With r²SCAN+rVV10, we obtain for the reaction O-H* + HfCp(NMe2)3 → O-Hf(C5H5)(NMe2)2* + HNMe2 (HfCp(NMe2)3 = (cyclopentadienyl)tris(dimethylamido)hafnium) at a full inhibitor layer of benzenethiol (bound by PhSH + OH* → C6H5S* + H2O; 4.2 per nm²) on amorphous HfO$_2$ film surface with an areal OH density of 6.7/nm² (1.19 nm² cell) (remark: a surface atom is drawn up, over an unknown barrier; an unconfirmed saddle; one patch of a glass that a learned potential made) a transition-state H–N distance (reacting atoms) of 1.72 angstrom, a transition-state Hf–O distance (reacting atoms) of 2.55 angstrom, a transition-state O–H distance (reacting atoms) of 1.05 angstrom and a transition-state Hf–N distance (reacting atoms) of 2.22 angstrom.
Calculations on the reaction O-H* + Hf(NMe2)4 → O-Hf(NMe2)3* + HNMe2 (Hf(NMe2)4 = tetrakis(dimethylamido)hafnium) at a full inhibitor layer of (dimethylamino)trimethylsilane (bound by SiMe3(NMe2) + H* → SiC3H9* + C2H7N; 3.9 per nm²), less one molecule per cell, on amorphous Ta$_2$O$_5$ film surface with an areal OH density of 4.7/nm² (1.27 nm² cell) with r²SCAN+rVV10 (remark: an unconfirmed saddle; one patch of a glass that a learned potential made; the slab has a lower form) yield a transition-state H–N distance (reacting atoms) of 1.03 angstrom, a transition-state Hf–O distance (reacting atoms) of 3.30 angstrom, a transition-state O–H distance (reacting atoms) of 1.86 angstrom and a transition-state Hf–N distance (reacting atoms) of 2.27 angstrom.
Calculations on the reaction O-H* + HfCp(NMe2)3 → O-Hf(C5H5)(NMe2)2* + HNMe2 (HfCp(NMe2)3 = (cyclopentadienyl)tris(dimethylamido)hafnium) at a full inhibitor layer of butylphosphonic acid (bound by BuPO3H2 + OH* → PC4H10O3* + H2O; 3.4 per nm²), less one molecule per cell, on amorphous SiO$_2$ film surface with an areal OH density of 4.1/nm² (1.45 nm² cell) with r²SCAN+rVV10 (remark: a spectator ligand has slipped on or left its metal; one patch of a glass that a learned potential made; the slab has a lower form) yield a transition-state H–N distance (reacting atoms) of 1.04 angstrom, a transition-state Hf–O distance (reacting atoms) of 2.98 angstrom, a transition-state O–H distance (reacting atoms) of 1.70 angstrom and a transition-state Hf–N distance (reacting atoms) of 2.30 angstrom.
With r²SCAN+rVV10, we obtain for the reaction N-H* + Ru(EtCp)(NC4H4) → N-Ru(EtCp)* + pyrrole (Ru(EtCp)(NC4H4) = (ethylcyclopentadienyl)(pyrrolyl)ruthenium) at a full inhibitor layer of acetic acid (bound by AcOH + NH2* → C2H3O2* + NH3; 4.3 per nm²), less one molecule per cell, on amorphous Si3N4 with 4.3 NH2 and 4.3 NH per nm² (1.16 nm² cell) (remark: one patch of a glass that a learned potential made; the slab has a lower form) a shortest of the 4 reacting H–N distances at the transition state of 1.02 angstrom, a maximum reacting H-N separation at the transition state among 4 of 2.40 angstrom, a d$_{short}$(Ru-N) of the reacting pairs at the TS of 2.23 angstrom, a longer reacting Ru–N bond distance at the saddle point of 3.27 angstrom, a shortest of the 4 reacting Ru–C distances at the transition state of 2.45 angstrom and a maximum reacting Ru-C separation at the transition state among 4 of 4.03 angstrom.
Calculations on the reaction [C5H6O2]H* + Ta(NMe2)5 → [C5H6O2]Ta(NMe2)4* + HNMe2 (Ta(NMe2)5 = pentakis(dimethylamido)tantalum) at a full inhibitor layer of acetylacetone (enol) (bound by Hacac → C5H7O2* + ½ H2; 2.5 per nm²), less one molecule per cell, on clean (0001) surface of ruthenium (1.57 nm² cell) with r²SCAN+rVV10 yield a transition-state H–N distance (reacting atoms) of 1.50 angstrom, a transition-state Ta–O distance (reacting atoms) of 3.61 angstrom, a transition-state O–H distance (reacting atoms) of 1.10 angstrom and a transition-state Ta–N distance (reacting atoms) of 2.15 angstrom.
Calculations on the reaction [C6H5N]H* + Mo(NMe2)4 → [C6H5N]Mo(NMe2)3* + HNMe2 (Mo(NMe2)4 = tetrakis(dimethylamido)molybdenum) at a full inhibitor layer of aniline (bound by aniline → C6H6N* + ½ H2; 4.5 per nm²), less one molecule per cell, on clean TiN(100) (1.78 nm² cell) with r²SCAN+rVV10 yield a d$_{short}$(H-N) of the reacting pairs at the TS of 1.29 angstrom, a longer reacting H–N bond distance at the saddle point of 1.29 angstrom, a d$_{short}$(Mo-N) of the reacting pairs at the TS of 2.26 angstrom and a longer reacting Mo–N bond distance at the saddle point of 2.26 angstrom.
With r²SCAN+rVV10, we obtain for the reaction O-H* + Mo(NtBu)2(NMe2)2 → O-Mo(NtBu)2(NMe2)* + HNMe2 (Mo(NtBu)2(NMe2)2 = bis(tert-butylimido)bis(dimethylamido)molybdenum) at a full inhibitor layer of bis(dimethylamino)dimethylsilane (bound by SiMe2(NMe2)2 + H* → SiC4H12N* + C2H7N; 1.8 per nm²) on amorphous Al$_2$O$_3$ film surface with an areal OH density of 7.2/nm² (1.11 nm² cell) (remark: an unconfirmed saddle; one patch of a glass that a learned potential made; the slab has a lower form) a transition-state H–N distance (reacting atoms) of 1.31 angstrom, a transition-state Mo–O distance (reacting atoms) of 2.36 angstrom, a transition-state O–H distance (reacting atoms) of 1.17 angstrom and a transition-state Mo–N distance (reacting atoms) of 2.19 angstrom.
With r²SCAN+rVV10, we obtain for the reaction [C6H4N3]H* + Hf(NMe2)4 → [C6H4N3]Hf(NMe2)3* + HNMe2 (Hf(NMe2)4 = tetrakis(dimethylamido)hafnium) at a full inhibitor layer of benzotriazole (bound by benzotriazole → C6H5N3*; 2.0 per nm²) on bare W(110) (1.48 nm² cell) a d$_{short}$(H-N) of the reacting pairs at the TS of 1.22 angstrom, a longer reacting H–N bond distance at the saddle point of 1.39 angstrom, a d$_{short}$(Hf-N) of the reacting pairs at the TS of 2.14 angstrom and a longer reacting Hf–N bond distance at the saddle point of 3.72 angstrom.
Calculations on the reaction O-H* + Hf(NMe2)4 → O-Hf(NMe2)3* + HNMe2 (Hf(NMe2)4 = tetrakis(dimethylamido)hafnium) at a full inhibitor layer of butanal (bound by butanal + H* → C4H9O*; 3.0 per nm²) on m-ZrO$_2$(-111) hydroxylated with 4.5 bridging OH nm⁻² (1.33 nm² cell) with r²SCAN+rVV10 (remark: an unconfirmed saddle) yield a transition-state H–N distance (reacting atoms) of 1.43 angstrom, a transition-state Hf–O distance (reacting atoms) of 2.50 angstrom, a transition-state O–H distance (reacting atoms) of 1.13 angstrom and a transition-state Hf–N distance (reacting atoms) of 2.17 angstrom.